r²SCAN+rVV10 predicts that LiTl4F5 (space group P-1) has a D_calc of 7.85 g/cm3, a decomposition energy (negative if stable) of 68 meV per atom and an E_coh of 3.63 eV per atom.